Within r2SCAN+U, triclinic Ni$_{2}$Ti$_{3}$V(PO$_{4}$)$_{6}$ (space group P1, #1) is found to have an average Bader charge of Ni of 1.46 e, an average Bader charge of Ti of 2.38 e, an average Bader charge of V of 2.08 e, an average Bader charge of P of 3.91 e and an average Bader charge of O of -1.48 e.
triclinic CuV$_{6}$O$_{15}$ (copper vanadium oxide) (space group P1, #1) was studied in r2SCAN+U, where its average Bader charge of Cu equals 1.08 e, its average Bader charge of V equals 2.29 e and its average Bader charge of O equals -0.99 e.
EuNi4B (space group P6/mmm) was studied in r2SCAN, where its average Bader charge of Eu equals 1.31 e, its average Bader charge of Ni equals -0.25 e and its average Bader charge of B equals -0.31 e.
Within r2SCAN, Ni6InTe2 (space group I4mm) is found to have an average Bader charge of Ni of -0.07 e, an average Bader charge of In of 0.52 e and an average Bader charge of Te of -0.06 e.